| compound | system | functional | remark | result |
|---|---|---|---|---|
| hydroxylated wz-ZnO(0001) (5.6 μ-OH nm⁻²) | surface O atom (bonded to H and 2 Zn; donating an H bond to O; 0.2 Å above the adsorbate-free surface's top heavy atom; one of 2 alike) beside intact adsorbed N2H4, coverage 0.92 per nm² | HSE06 ΔSCF on r2SCAN+rVV10 geometries | the slab has an unscreened polarization field; the slab's own field lowers the top's lines by roughly 0.2 eV against the substrate's; a bond of the surface opens | EB(O 1s) (adsorbate-free surface E_vac = 0, calibrated to one experimental line) 533.96 eV; O 1s chemical shift referenced to the substrate's own O 1s line 0.85 eV |
| adsorbate-free W (110) facet | O atom (in CO; bonded to C, and to W of the surface) of the adsorbed product of the step Ni(CO)4 → Ni(CO)3* + CO*, coverage 0.88 per nm² | PBEsol ΔSCF on r2SCAN+rVV10 geometries | its lab check passed, but had no case like this; the product may have lower forms | EB(O 1s) (EF = 0, calibrated to one experimental line) 531.16 eV |
| La2O3(0001) (hexagonal, hydroxylated, 10.0 OH/nm²) | O atom (in CHO2; bonded to C, and to 2 La of the surface; accepting an H bond from O) of the adsorbed product of the step OH* + HCOOH → O2CH* + H2O, coverage 0.83 per nm² | PBEsol ΔSCF on r2SCAN+rVV10 geometries | its lab check passed, but had no case like this; one of several forms of this termination; the surface is metastable, as it has a lower form; the product may have lower forms; a little less sure, as it converged slowly | EB(O 1s) (adsorbate-free surface E_vac = 0, calibrated to one experimental line) 535.91 eV |
| hydroxylated monoclinic HfO2(-111), with 2.3 terminal OH and 2.3 bridging OH per nm² | surface O atom (bonded to 2 Hf; 0.7 Å below the adsorbate-free surface's top heavy atom) beside the adsorbed product of the step O-H* + O-MoO2Cl* → (O)2MoO2* + HCl (earlier: MoO2Cl2 binds at O-H and loses Cl as HCl), coverage 0.76 per nm² | r2SCAN ΔSCF on r2SCAN+rVV10 geometries | its lab check passed, but had no case like this; the product may have lower forms | EB(O 1s) (adsorbate-free surface E_vac = 0, calibrated to one experimental line) 534.21 eV; O 1s chemical shift referenced to the substrate's own O 1s line -0.99 eV; O 1s XPS shift due to initial-state effects, measured from the substrate's own peak -1.04 eV; O 1s final-state shift vs. the substrate line 0.05 eV |
| OH-terminated m-ZrO2(-111) (4.5 bridging OH nm⁻²) | surface O atom (bonded to 3 Zr, and to Si of the adsorbate; 1.1 Å below the adsorbate-free surface's top heavy atom) beside intact adsorbed SiH2(NHtBu)2, coverage 0.75 per nm² | r2SCAN ΔSCF on r2SCAN+rVV10 geometries | its lab check passed, but had no case like this; a bond of the surface opens | EB(O 1s) (adsorbate-free surface E_vac = 0, calibrated to one experimental line) 535.29 eV; O 1s chemical shift referenced to the substrate's own O 1s line 0.63 eV; O 1s XPS shift due to initial-state effects, measured from the substrate's own peak 0.28 eV; O 1s final-state shift vs. the substrate line 0.35 eV |
| 0.25 ML O(hcp)/Ru(0001)-(2×2) | O atom (in CH3O; bonded to C, and to 3 Ru of the surface) of the adsorbed product of the step MeOH → OMe* + H* (MeOH dissociates at a bond to H), coverage 0.99 per nm² | r2SCAN ΔSCF on r2SCAN+rVV10 geometries | the product may have lower forms | EB(O 1s) (EF = 0, calibrated to one experimental line) 531.36 eV |
| bare Cu2O(111) | surface O atom (bonded to 3 Cu, and to Si of the adsorbate; level with the adsorbate-free surface's top heavy atom) beside reacted SiMe3Cl (split into C3H9Si (on Cu and O) and Cl (on Cu)), coverage 0.81 per nm² | PBEsol ΔSCF on r2SCAN+rVV10 geometries | its lab check passed, but had no case like this; another termination may be more stable; the surface is metastable, as it has a lower form; includes a rearrangement of the slab; other products may be lower | EB(O 1s) (adsorbate-free surface E_vac = 0, calibrated to one experimental line) 537.09 eV; O 1s chemical shift referenced to the substrate's own O 1s line 1.08 eV |
| bare β-Ga2O3(010) | surface O atom (bonded to 2 Ga, and to Ga of the adsorbate; 0.1 Å below the adsorbate-free surface's top heavy atom) beside reacted GaEt3 (split into C4H10Ga (on O) and C2H5 (on Ga)), coverage 0.73 per nm² | PBEsol ΔSCF on r2SCAN+rVV10 geometries | its lab check passed, but had no case like this; the surface is metastable, as it has a lower form; other products may be lower | EB(O 1s) (adsorbate-free surface E_vac = 0, calibrated to one experimental line) 536.42 eV; O 1s chemical shift referenced to the substrate's own O 1s line 0.00 eV |
| α-cristobalite SiO2(101) slab with single (Q3) silanols at a coverage of 4.9 nm⁻² | O atom (in CoHO2; bonded to H and O) of the adsorbed product of the step O-Co(C5H5)* + H2O2 → O-Co(OOH)* + CpH (earlier: CoCp2 binds at O-H and loses Cp as CpH), coverage 0.61 per nm² | PBEsol ΔSCF on r2SCAN+rVV10 geometries | its lab check passed, but had no case like this; the product may have lower forms | EB(O 1s) (adsorbate-free surface E_vac = 0, calibrated to one experimental line) 538.29 eV; O 1s chemical shift referenced to the substrate's own O 1s line 0.35 eV |
| bare (001) surface of C54-TiSi2 | O atom (in C6O5W; bonded to C, and to Ti of the surface; one of 2 alike) of reacted W(CO)6 (split into C6O5W (on Si and Ti) and O (on Si and Ti)), coverage 0.64 per nm² | RPBE ΔSCF on r2SCAN+rVV10 geometries | its lab check passed, but had no case like this; the thin slab distorts; the surface is metastable, as it has a lower form; other products may be lower | EB(O 1s) (EF = 0, calibrated to one experimental line) 532.94 eV |
| amorphous Al2O3 sandwiched between TiN(001) electrodes | added O atom (bonded to 6 Ti at 2.16 to 2.21 Å; 4.2 Å into the electrode from the electrode's outer plane) at O on N's site (4.2 Å into the electrode from the electrode's outer plane) in a stack | PBEsol ΔSCF on r2SCAN geometries | atoms' shifts narrowly missed their lab check; one small model of the interface; the stack has a lower, rebuilt form | O 1s core-electron binding energy (CEBE) from the Fermi level, with one-line calibration to experiment 531.51 eV |
| orthorhombic Hf0.5Zr0.5O2 capacitor with W(001) electrodes | O atom (bonded to 2 Zr at 2.02 to 2.15 Å and 1 Hf at 2.29 Å; 2.1 Å from the defect's centre; 4.0 Å into the orthorhombic Hf0.5Zr0.5O2 from the electrode's outer plane that the polarization points towards) at an O vacancy (2.0 Å into the orthorhombic Hf0.5Zr0.5O2 from the electrode's outer plane that the polarization points towards) in a stack | r2SCAN ΔSCF | atoms' shifts narrowly missed their lab check; one small model of the interface; the oxide's binding energies are probably too high | O 1s core-electron binding energy (CEBE) from the Fermi level, with one-line calibration to experiment 530.68 eV |
| AlN(0001), with OH on three in four of the top Al atoms and H2O on the rest | surface O atom (bonded to H and Al; accepting an H bond from O, donating an H bond to O; level with the adsorbate-free surface's top heavy atom) beside intact adsorbed H2O, coverage 1.00 per nm² | r2SCAN ΔSCF on r2SCAN+rVV10 geometries | its lab check passed, but had no case like this; the slab has an unscreened polarization field; the surface is metastable, as it has a lower form; the slab's own field lowers the top's lines by roughly 0.55 eV against the substrate's | EB(O 1s) (adsorbate-free surface E_vac = 0, calibrated to one experimental line) 536.52 eV |
| H-terminated Ge(100)-(2×1) (one H per dimer atom) | O atom (in C4H10AlO; bonded to C and Al) of the adsorbed product of the step Ge-H* + AlMe2(OiPr) → Ge-AlMe(OiPr)* + CH4, coverage 0.78 per nm² | HSE06 ΔSCF on r2SCAN+rVV10 geometries | its lab check passed, but had no case like this; the product may have lower forms | EB(O 1s) (adsorbate-free surface E_vac = 0, calibrated to one experimental line) 535.72 eV |
| hydroxylated anatase TiO2(001), with 4.7 terminal OH per nm² | surface O atom (bonded to Ti, and to Ti of the adsorbate; accepting an H bond from O; 0.1 Å below the adsorbate-free surface's top heavy atom; one of 2 alike) beside the adsorbed product of the step O-H* + O-Ti(NEtMe)3* → (O)2Ti(NEtMe)2* + HNEtMe (earlier: Ti(NEtMe)4 binds at O-H and loses NEtMe as HNEtMe), coverage 0.78 per nm² | r2SCAN ΔSCF on r2SCAN+rVV10 geometries | its lab check passed, but had no case like this; the real surface's full reconstruction is left out; the product may have lower forms | EB(O 1s) (adsorbate-free surface E_vac = 0, calibrated to one experimental line) 535.77 eV; O 1s chemical shift referenced to the substrate's own O 1s line 0.12 eV; O 1s XPS shift due to initial-state effects, measured from the substrate's own peak -0.17 eV; O 1s final-state shift vs. the substrate line 0.29 eV |
| amorphous SiO2 layer between (001)-oriented TiN electrodes with an additional 1.7 oxygen atoms per square nanometre | O atom (bonded to 2 Si at 1.62 to 1.65 Å with an angle of 127°; 2.8 Å from the defect's centre; 4.3 Å into the amorphous SiO2 from the electrode's outer plane) at N on O's site (1.9 Å into the amorphous SiO2 from the electrode's outer plane) in a stack | r2SCAN ΔSCF | atoms' shifts narrowly missed their lab check; one small model of the interface; the oxide's binding energies are probably too high | O 1s core-electron binding energy (CEBE) from the Fermi level, with one-line calibration to experiment 532.49 eV |
| bare a-Al2O3 | surface O atom (bonded to 3 Al; 1.3 Å below the adsorbate-free surface's top heavy atom) beside intact adsorbed MeOH, coverage 0.90 per nm² | PBEsol ΔSCF on r2SCAN+rVV10 geometries | one small patch, and a learned potential made the glass; at best metastable, as a reacted form is lower | EB(O 1s) (adsorbate-free surface E_vac = 0, calibrated to one experimental line) 537.44 eV; O 1s chemical shift referenced to the substrate's own O 1s line 0.56 eV |
| adsorbate-free Pd (111) facet | O atom (in C5MoO5; bonded to C; O-C 1.16 Å; one of 3 alike) of reacted Mo(CO)6 (split into C5MoO5 (on Pd) and CO (on Pd)), coverage 0.95 per nm² | PBEsol ΔSCF on r2SCAN+rVV10 geometries | its lab check passed, but had no case like this; other products may be lower | EB(O 1s) (EF = 0, calibrated to one experimental line) 531.31 eV |